According to MACE-MPA-0 (machine-learned potential), NiPt5Zn4 (space group P4/mmm) has a formation energy of -0.47 eV/atom.
At the GGA-PBEsol level, CNNaS (space group Pbcm) shows a density of 1.925 g/cm³, a mean distance to the nearest neighbour of 1.627 Å, a lattice constant a of 7.409 Å, a lattice constant b of 5.648 Å, a lattice constant c of 6.684 Å and a mean distance from the Na site to its 4 nearest neighbours of 2.585 Å. Experiment gives CNNaS (Pnma) a density of 1.73 g/cm³.
According to LAK, AsGa4In3P6 (space group Cm) has a mean electron effective mass of 0.13 m_e.
According to GGA-PBEsol, VPd5As (space group P4/mmm) has a lattice constant a of 3.911 Å, a lattice constant c of 6.912 Å, a density of 10.34 g/cm³ and a mean distance to the nearest neighbour of 2.562 Å.
According to rev-vdW-DF2, NbNi5 (space group F-43m) (at 3 GPa) has a calculated band gap of 0.00 eV.
At the BEEF-vdW level, Ca3OZn (space group Pm-3m) (-2% biaxial strain in the (110) plane) shows a density of states within about 0.2 eV of the Fermi level of 0.637 states/eV per atom, an energy relative to the unstrained cell of 6.021 meV/atom and a mean in-plane stress, positive in tension of -2.046 GPa.
At the r²SCAN level, CaLa2O4 (space group Cmcm) shows a volume of 16.6 Å³/atom.
According to GGA-PBEsol, MnAl (space group Pm-3m) (-0.5% biaxial strain in the (110) plane) has a net magnetic moment of 0.93 μB/atom.